With r2SCAN+rVV10, we obtain for O/GaAs(110) with 2.2 O atoms nm⁻² adsorbed on the originally clean surface (1.35 nm² slab cell) (remark: a rebuilt layer, which a real surface needn't reach; from a provisional projection) a mean O-Ga ICOHP (added O bonded to 1 As and 1 Ga, with at least one of those over 0.6 Å above it) of -6.11 eV, a mean O-Ga bond order ICOBI (added O bonded to 1 As and 1 Ga, with at least one of those over 0.6 Å above it) of 0.65, a mean O-As ICOHP (added O bonded to 1 As and 1 Ga, with at least one of those over 0.6 Å above it) of -8.58 eV and a mean O-As bond order ICOBI (added O bonded to 1 As and 1 Ga, with at least one of those over 0.6 Å above it) of 1.04.